Crystal; Space group; Case; Theory; Lattice constant a [Å]; Lattice constant c [Å]; Density [g/cm³]; Mean distance to the nearest neighbour [Å]; Shortest distance from Tl to its first shell of neighbours [Å]; Longest distance from Tl to its first shell of neighbours [Å]
PtTl2F6; P-3m1; +3% uniaxial strain along [1-100]; r²SCAN; 6.075; 4.685; 8.129; 2.164; 2.876; 3.079